Computed values

HSE06 on r2SCAN geometries gives a Zn atom (bonded to 4 O; 3.12 Å from the defect) at an O vacancy holding one H (charge -1; as H on metal; the missing O was bonded to 2 Ga and 2 Zn; nearest metals Ga at 1.1 Å, Ga at 1.7 Å, Zn at 2.3 Å, Zn at 2.4 Å and Zn at 3.5 Å) in amorphous Ga-Zn oxide (Ga:Zn = 1:1) (remark: such values missed their lab check; a learned potential made the glass; metals trap two of the electrons) a quadrupole coupling C_Q of ⁶⁷Zn of 13.6 MHz.
LAK on r2SCAN geometries gives a Zn atom (with a share of the trapped electrons; neighbours O at 1.88 and 1.95 Å; nearest metal Zn at 2.44 Å; 2.88 Å from the defect) at an O vacancy holding one H (charge -1; as H on metal; the missing O was bonded to 4 Zn; nearest metals Zn at 1.8 Å, Zn at 1.8 Å, Zn at 2.0 Å, Zn at 2.1 Å and Zn at 2.9 Å) in amorphous In-Zn oxide (In:Zn = 1:2) (remark: such values missed their lab check; a learned potential made the glass; it may ionize in a larger cell; metals trap two of the electrons, and in HSE06 such forms are almost never as stable as charge +1) a quadrupole coupling C_Q of ⁶⁷Zn of 47.0 MHz and a field-gradient asymmetry η of 0.52.